formula, symmetry, functional, result
triclinic Ga2 Mg1 Zn4, P-1, DFT (r2SCAN), stiffness matrix element C24 17.2 GPa; stiffness matrix element C25 2.6 GPa; stiffness matrix element C26 0.0 GPa; stiffness matrix element C34 12.2 GPa; stiffness matrix element C35 -0.5 GPa; stiffness matrix element C36 -1.2 GPa
trigonal In2 Rh3 Y1, P-3m1, DFT (r2SCAN), stiffness matrix element C11 242 GPa; stiffness matrix element C12 109 GPa; stiffness matrix element C13 100 GPa; stiffness matrix element C33 245 GPa; stiffness matrix element C44 53.2 GPa; stiffness matrix element C14 12.6 GPa
K4Eu2UGe4O16, P-1, DFT (r2SCAN), stiffness matrix element C45 4.5 GPa; stiffness matrix element C46 2.4 GPa; stiffness matrix element C56 3.1 GPa
ScHf2Ni4Ge4, Immm, DFT (r2SCAN), stiffness matrix element C11 289 GPa; stiffness matrix element C12 108 GPa; stiffness matrix element C13 96.6 GPa; stiffness matrix element C22 258 GPa; stiffness matrix element C23 89.5 GPa; stiffness matrix element C33 313 GPa
triclinic Cr1 Ge2 La6 S14, P1, DFT (r2SCAN), stiffness matrix element C44 33.4 GPa; stiffness matrix element C55 37.3 GPa; stiffness matrix element C66 36.7 GPa; stiffness matrix element C14 0.0 GPa; stiffness matrix element C15 -0.6 GPa; stiffness matrix element C16 -0.8 GPa
orthorhombic Al1 Ca1 Ga2, Pnma, DFT (r2SCAN), stiffness matrix element C11 106 GPa; stiffness matrix element C12 30.7 GPa; stiffness matrix element C13 34.2 GPa; stiffness matrix element C22 120 GPa; stiffness matrix element C23 24.0 GPa; stiffness matrix element C33 133 GPa
hexagonal Ca1 In1 Zn1, P63/mmc, DFT (r2SCAN), stiffness matrix element C11 125 GPa; stiffness matrix element C12 28.2 GPa; stiffness matrix element C13 21.8 GPa; stiffness matrix element C33 52.9 GPa; stiffness matrix element C44 31.5 GPa
monoclinic Mn1 Pd6 Rh1, C2/m, DFT (r2SCAN), stiffness matrix element C46 -1.1 GPa
tetragonal La9 Mg2 Y1, P4/mmm, DFT (r2SCAN), stiffness matrix element C11 42.9 GPa; stiffness matrix element C12 16.6 GPa; stiffness matrix element C13 20.0 GPa; stiffness matrix element C33 43.1 GPa; stiffness matrix element C44 22.6 GPa; stiffness matrix element C66 22.8 GPa
rhombohedral La5 Te8 Y3, R-3m, r2SCAN+rVV10, stiffness matrix element C11 95.8 GPa; stiffness matrix element C12 35.7 GPa; stiffness matrix element C13 57.8 GPa; stiffness matrix element C33 75.1 GPa; stiffness matrix element C44 51.8 GPa; stiffness matrix element C14 -29.8 GPa
trigonal Cr1 In1 O6 W1, P-31c, r2SCAN+U, stiffness matrix element C11 339 GPa; stiffness matrix element C12 141 GPa; stiffness matrix element C13 127 GPa; stiffness matrix element C33 222 GPa; stiffness matrix element C44 82.9 GPa; stiffness matrix element C15 -1.1 GPa
triclinic Ba1 F6 Mo1, P-1, r2SCAN+U, stiffness matrix element C11 78.7 GPa; stiffness matrix element C12 28.4 GPa; stiffness matrix element C13 29.8 GPa; stiffness matrix element C22 63.2 GPa; stiffness matrix element C23 33.2 GPa; stiffness matrix element C33 67.3 GPa
triclinic Nd2 O13 Te2 W2, P-1, DFT (r2SCAN), stiffness matrix element C45 1.5 GPa; stiffness matrix element C46 1.5 GPa; stiffness matrix element C56 -6.2 GPa
tetragonal Al2 Co1 Mn1, P4/mmm, DFT (r2SCAN), stiffness matrix element C11 245 GPa; stiffness matrix element C12 33.0 GPa; stiffness matrix element C13 88.7 GPa; stiffness matrix element C33 162 GPa; stiffness matrix element C44 142 GPa; stiffness matrix element C66 125 GPa
BaMnS3, Pnma, DFT (r2SCAN), stiffness matrix element C11 82.0 GPa; stiffness matrix element C12 19.3 GPa; stiffness matrix element C13 30.7 GPa; stiffness matrix element C22 83.6 GPa; stiffness matrix element C23 29.7 GPa; stiffness matrix element C33 80.4 GPa
YMg2Au, Cmcm, DFT (r2SCAN), stiffness matrix element C11 78.5 GPa; stiffness matrix element C12 69.8 GPa; stiffness matrix element C13 55.1 GPa; stiffness matrix element C22 93.9 GPa; stiffness matrix element C23 40.2 GPa; stiffness matrix element C33 84.2 GPa